According to r2SCAN+rVV10, the reaction ZnEt2 → ZnEt* + Et* (dissociative adsorption) on bare InP(110) (1.47 nm² cell) has a d(Zn–P) at the TS (bond formed) of 2.42 angstrom, a d(C–In) at the TS (bond formed) of 2.38 angstrom, a d(Zn–C) at the TS (bond cleaved) of 2.25 angstrom and a lower bound on the TS imaginary frequency of 49 1/cm.